Task: estimate the HSE06 result for ZnTiN2 (Pmc2_1).
Answer: computed minimum direct band gap 3.74 eV

Q: What does r2SCAN give for the (21-30) surface of Mn2B5 (P6_3/mmc) (spin-paired calculation)?
A: The work function Φ is 4.5 eV.

Task: estimate the r2SCAN result for NbWCo2 (R3m).
Answer: volume per atom 14 Å³/atom

Task: estimate the r2SCAN result for Ag5(BF4)2F4 (P-1).
Answer: volume per atom 13 Å³/atom

Task: estimate the an optimally tuned hybrid (PBE-based) result for Tl2Hg3Te4 (C2/c).
Answer: optimally tuned α_SR 24.5 % and mean-square spread of the Wannier orbital chosen for optimal tuning 4.40 Å²

Task: estimate the r2SCAN+rVV10 result for TmWO3(PO4) (R-3m).
Answer: D_calc 5.48 g/cm³ and decomposition energy ΔE_d (compound minus competing phases) 198 meV atom⁻¹

Q: What does r2SCAN give for ScFe4Be8 (I4/mmm)?
A: The shear modulus is 101 GPa and the Young's modulus of elasticity is 240 GPa.

Task: estimate the r2SCAN result for CoPd5Pb2Bi2Se4 (P1).
Answer: bulk elastic modulus 55 GPa